{"formula": "Mg(0001) contact to monolayer InSe", "xc": "r²SCAN+rVV10", "remark": "the sheet didn't stay whole", "work of separation without relaxation [J m⁻²]": 1.00, "out-of-plane spacing between the 2D layer and the electrode [Å]": 2.73, "contact work function [eV]": 3.85, "vacuum level shift on adding the 2D layer [eV]": 0.666}
{"formula": "YAs on GaAs(110)", "xc": "r²SCAN with HSE06 band edges", "remark": "this method failed a lab check: a barrier's change between two contacts on one III–V crystal; this method failed a lab check: a barrier's change between two nitrides or other such compounds on Si or Ge", "n-type barrier height [eV]": 0.825, "p-type barrier height [eV]": 0.401}
{"formula": "Mo on ZnTe(110)", "xc": "r²SCAN with HSE06 band edges", "remark": "this method failed a lab check: a barrier's change between two contacts on one III–V crystal; this method failed a lab check: a barrier's change between two nitrides or other such compounds on Si or Ge", "n-type barrier height [eV]": 0.968, "p-type barrier height [eV]": 0.991}
{"formula": "ScTe(10-11)/TiN(100) junction", "xc": "r²SCAN+rVV10", "W_sep [J m⁻²]": 1.21, "shortest interatomic distance across the interface [Å]": 2.19, "work function of ScTe minus that of TiN [eV]": 0.663}
{"formula": "SrTiN2(001)/Si(111) junction, fit 3", "xc": "r²SCAN+rVV10", "shortest interatomic distance across the interface [Å]": 1.76}
{"formula": "TaB2(0001)/MgAl2Se4(0001) junction", "xc": "r²SCAN+rVV10", "remark": "this method failed a lab check: work of separation", "W_sep [J m⁻²]": 0.846}
{"formula": "TiSe(10-10)/Ba4Sb2O(001) junction", "xc": "r²SCAN+rVV10", "shortest interatomic distance across the interface [Å]": 3.20, "dipole-induced potential shift at the interface [eV]": 0.944}
{"formula": "VRh3(111)/Ru(0001) junction", "xc": "r²SCAN+rVV10", "W_sep [J m⁻²]": 5.88, "shortest interatomic distance across the interface [Å]": 2.62, "work function of VRh3 minus that of Ru [eV]": -0.0471}
{"formula": "CuInSe2(110)/Te3SeO8(001) heterojunction", "xc": "r²SCAN+rVV10 with HSE06 band edges", "band offset VBM(CuInSe2) − VBM(Te3SeO8) [eV]": 2.43, "band offset CBM(CuInSe2) − CBM(Te3SeO8) [eV]": -0.740}
{"formula": "monolayer GeS on Pd(111)", "xc": "r²SCAN+rVV10", "work of separation without relaxation [J m⁻²]": 1.93, "out-of-plane spacing between the 2D layer and the electrode [Å]": 2.03, "contact work function [eV]": 5.33, "vacuum level shift on adding the 2D layer [eV]": -1.01}
{"formula": "Ta2C(01-11)/TiN(100) junction", "xc": "r²SCAN+rVV10", "W_sep [J m⁻²]": 2.70, "shortest interatomic distance across the interface [Å]": 2.17, "work function of Ta2C minus that of TiN [eV]": 1.70}
{"formula": "Ti3AlC(100)/YF3(010) Schottky contact", "xc": "r²SCAN+rVV10 with HSE06 band edges", "remark": "this method failed a lab check: a barrier's change between two metals on one substrate", "n-type barrier height [eV]": 2.68, "p-type barrier height [eV]": 7.63}
{"formula": "cubic ZnS(110)/Gd2O3(110) junction", "xc": "r²SCAN+rVV10", "W_sep [J m⁻²]": 1.46, "shortest interatomic distance across the interface [Å]": 1.93, "dipole-induced potential shift at the interface [eV]": 2.66}
{"formula": "Al4CO4(010)/SnO2(101) junction", "xc": "r²SCAN+rVV10", "W_sep [J m⁻²]": 2.14, "shortest interatomic distance across the interface [Å]": 1.81, "dipole-induced potential shift at the interface [eV]": -0.0199}
{"formula": "P3121 Se(10-10) on P3221 SiO2(10-10)", "xc": "r²SCAN+rVV10 with HSE06 band edges", "band offset VBM(Se) − VBM(SiO2) [eV]": 3.47, "band offset CBM(Se) − CBM(SiO2) [eV]": -2.82}
{"formula": "WTeSe on GaS", "xc": "HSE06 with r²SCAN's spin-orbit shift", "calculated Eg(GaS) [eV]": 3.30, "calculated Eg(WTeSe) [eV]": 1.49}
{"formula": "Hf3Ge2(100)/Hf3Si2(100) junction", "xc": "r²SCAN+rVV10", "W_sep [J m⁻²]": 4.91, "shortest interatomic distance across the interface [Å]": 2.53, "work function of Hf3Ge2 minus that of Hf3Si2 [eV]": -0.761}
{"formula": "AgCoO2(10-10)/GaAs(110) junction", "xc": "r²SCAN+rVV10", "W_sep [J m⁻²]": 0.873, "shortest interatomic distance across the interface [Å]": 1.95, "dipole-induced potential shift at the interface [eV]": 0.117}
{"formula": "CuBe2GaS4", "sg": "I-4", "xc": "r²SCAN", "ΔEf [eV per atom]": -0.95}
{"formula": "Cu3SiTe4", "sg": "I-42m", "case": "(101) slab", "xc": "r²SCAN+rVV10", "work function Φ [eV]": 5.08}
{"formula": "PrB6(111)/Fe3O4(111) junction", "xc": "r²SCAN+rVV10", "W_sep [J m⁻²]": 2.11, "shortest interatomic distance across the interface [Å]": 2.05, "work function of PrB6 minus that of Fe3O4 [eV]": 0.396}
{"formula": "HfN(100)/Cu(111) junction, fit 4", "xc": "r²SCAN+rVV10", "W_sep [J m⁻²]": 2.46, "shortest interatomic distance across the interface [Å]": 2.50, "work function of HfN minus that of Cu [eV]": -2.73}
{"formula": "RbCl(100)/hexagonal MoTe2(0001) heterojunction", "xc": "r²SCAN+rVV10 with HSE06 band edges", "band offset VBM(RbCl) − VBM(MoTe2) [eV]": -2.15, "band offset CBM(RbCl) − CBM(MoTe2) [eV]": 2.94}
{"formula": "W on Ga2AsP(001)", "xc": "r²SCAN with HSE06 band edges", "remark": "this method failed a lab check: a barrier's change between two contacts on one III–V crystal; this method failed a lab check: a barrier's change between two nitrides or other such compounds on Si or Ge", "n-type barrier height [eV]": 1.11, "p-type barrier height [eV]": 0.696}
{"formula": "Zr on GaSb(001)", "xc": "r²SCAN", "interfacial energy γ [J m⁻²]": -0.777}
{"formula": "Zn0.4375Cd0.5625Se/Cd0.25Mg0.75S0.6875Se0.3125 on Zn0.375Cd0.625Se(001)", "xc": "HSE06+SOC", "band offset CBM(Cd0.25Mg0.75S0.6875Se0.3125) − CBM(Zn0.4375Cd0.5625Se) [eV]": 0.733, "band offset VBM(Zn0.4375Cd0.5625Se) − VBM(Cd0.25Mg0.75S0.6875Se0.3125) [eV]": 0.784, "calculated Eg(Zn0.4375Cd0.5625Se) [eV]": 1.67, "calculated Eg(Cd0.25Mg0.75S0.6875Se0.3125) [eV]": 3.18}
{"formula": "Aurivillius-phase strontium bismuth tantalum oxide", "sg": "Cmc2_1", "experimental value": "band gap 3.94 eV (photoconductivity)", "xc": "HSE", "calculated energy gap [eV]": 3.74}
{"formula": "Yb(111)/BP(111)B junction", "xc": "r²SCAN+rVV10", "shortest interatomic distance across the interface [Å]": 2.88, "dipole-induced potential shift at the interface [eV]": -2.04}
{"formula": "Al(100)/tetragonal BaTiO3(100) Schottky contact", "xc": "r²SCAN+rVV10 with HSE06 band edges", "remark": "this method failed a lab check: a barrier's change between two metals on one substrate", "n-type barrier height [eV]": 0.170, "p-type barrier height [eV]": 3.11}
{"formula": "ZrSe3/Bi2Te2S bilayer", "xc": "r²SCAN+rVV10 with HSE06 band edges", "remark": "this method failed a lab check: barrier for holes", "band offset VBM(Bi2Te2S) − VBM(ZrSe3) [eV]": 0.135}
{"formula": "Ba3In2O6(001)/AlInP2(100) [zincblende (110)] heterojunction", "xc": "r²SCAN+rVV10 with HSE06 band edges", "band offset VBM(Ba3In2O6) − VBM(AlInP2) [eV]": -0.872, "band offset CBM(Ba3In2O6) − CBM(AlInP2) [eV]": -0.943}
{"formula": "HgGa4Sb4Te", "sg": "R3m", "xc": "HSE", "calculated energy gap [eV]": 0.57}